Computed values

- orthorhombic V3Rh2Pd3 (Immm): r2SCAN+SOC magnetocrystalline anisotropy K 0.36 MJ/m³, E_MCA 0.084 meV per magnetic atom
- monoclinic TiMn2P12 (C2/c): r²SCAN 46 component of the elastic stiffness tensor in Voigt notation 13.6 GPa
- orthorhombic ScIn2 (Pnma): r²SCAN L* 80, redness (a*) -1, color parameter b* 2, C* (CIELAB color) 2
- triclinic Mo2(PO4)3 (P1): HSE calculated minimum direct band gap 1.16 eV
- tetragonal Zr2Ni9Ga (P4/mmm): r²SCAN occupation n_4p per Ga atom 2.6, band center ε_4p − E_F of occupied Ga states -4.29 eV
- KMgNpTe3 (P21/m): r2SCAN+rVV10 distance between the nearest magnesium and tellurium atoms 2.73 angstrom, distance between the nearest neptunium and tellurium atoms 3.13 angstrom, distance between the nearest potassium and tellurium atoms 3.51 angstrom
- hexagonal Ca5CdPb3 (P6_3/mcm): HSE calculated energy gap 0.00 eV
- NaAgReCl6 (P-31c): HSE calculated minimum direct band gap 2.79 eV
- monoclinic Rb3La2PaS6 (C2/m): HSE calculated energy gap 0.00 eV
- monoclinic Ti5Nb2Mo5 (C2/m): r²SCAN plasma frequency 3.78 eV, rms Fermi velocity ⟨v_F²⟩^(1/2) 3.06 ×10⁵ m/s, ρ_0 × λ 11.7 ×10⁻¹⁶ Ω m², smallest intraband plasma frequency 2.90 eV, highest plasma frequency ω_p in any direction 4.24 eV, ρλ product along the best axis 9.93 ×10⁻¹⁶ Ω m²
- rhombohedral Ca2AuSi (R3m): r2SCAN+rVV10 zz component of the Si electric-field-gradient tensor in its principal axis system 1.01 ×10²¹ V/m², EFG asymmetry parameter η at the Si site 0.00
- orthorhombic BaAl2S4 (Cccm): r2SCAN+rVV10 shifted to the HSE06 gap direct absorption onset at α = 1 μm⁻¹ 5.21 eV, calculated optical absorption onset relative to E_g 0.41 eV, direct absorption onset at α = 10 μm⁻¹ 5.91 eV, α_direct at λ = 589 nm 0.00 per μm, limiting efficiency of a 0.5-micrometre-thick solar cell based on the direct absorption spectrum 0.0 %
- rhombohedral Zr3VZn8 (R3m): r²SCAN formation energy from the elements -0.31 eV per atom
- monoclinic CaGaF5 (C2/c): r2SCAN shifted to the HSE06 gap direct absorption onset at α = 1 μm⁻¹ 8.84 eV, calculated optical absorption onset relative to E_g 0.39 eV, direct absorption onset at α = 10 μm⁻¹ 9.52 eV, α_direct at λ = 589 nm 0.00 per μm, limiting efficiency of a 0.5-micrometre-thick solar cell based on the direct absorption spectrum 0.0 %
- Ni2Pd4As3 (Amm2): r²SCAN 11 component of the elastic stiffness tensor in Voigt notation 189 GPa, 12 component of the elastic stiffness tensor in Voigt notation 143 GPa, 13 component of the elastic stiffness tensor in Voigt notation 131 GPa, 22 component of the elastic stiffness tensor in Voigt notation 199 GPa, 23 component of the elastic stiffness tensor in Voigt notation 138 GPa, 33 component of the elastic stiffness tensor in Voigt notation 190 GPa
- triclinic C16H28N10NiO10 (P-1): r2SCAN+rVV10 electron DOS effective mass 11 m_e, N_c at 300 K 8.6e+20 per cm³, energy of the next same-spin conduction band above the lowest conduction band 0.02 eV, exchange splitting between the conduction band minima of the two spin channels 0.07 eV, DOS effective mass m*_DOS (holes) 11 m_e, effective density of states for holes at T = 300 K 9.6e+20 per cm³